Simulation summary

Compound  Case  Theory  Remark  Core-level Al 2p3/2 binding-energy shift (relative to the substrate's own line) [eV]
AlN(0001), with three F for every four top Al atoms  surface Al atom (bonded to 3 N, and to Cl of the adsorbate; 1.7 Å below the adsorbate-free surface's top heavy atom) beside intact adsorbed HCl, coverage 1.00 per nm²  PBEsol ΔSCF on r2SCAN+rVV10 geometries  its lab check passed, but had no case like this; the slab has an unscreened polarization field; the slab's own field lowers the top's lines by roughly 0.55 eV against the substrate's; at best metastable, as a reacted form is lower; a bond of the surface opens  0.40